Hf0.5Zr0.5O2:Sm (Pca2₁, 12.5% cation-site substitution, 3.12% of O sites vacant for charge balance), zero stress, single Hf14Zr14Sm4O62 SQS, single domain, axis 1 ∥ long axis, axis 3 ∥ P (fluorite reference); hybrid DFT (HSE06) (remark: not checked against measurements; the polar phase is strongly distorted; functionals disagree widely); piezoelectric strain coefficient d33 0.8 pm/V; substrate-clamped piezoelectric response d33,f along c 0.25 pm/V
polar o-phase (Pca21) HfO2 (111) film with 8 layers of metal ions and vacuum on both sides, polar c axis, F⁻ adsorption on the positive face and F-for-O substitution on the negative face, 1 of each per 45 Å² surface cell; r²SCAN+rVV10 (remark: not checked against measurements); avg. cation Bader charge, cation layer no. 1 from positive polar face 2.65 e; avg. cation Bader charge, cation layer no. 2 from positive polar face 2.66 e; avg. cation Bader charge, cation layer no. 3 from positive polar face 2.66 e; avg. cation Bader charge, cation layer no. 4 from positive polar face 2.66 e; avg. cation Bader charge, cation layer no. 5 from positive polar face 2.66 e; avg. cation Bader charge, cation layer no. 6 from positive polar face 2.66 e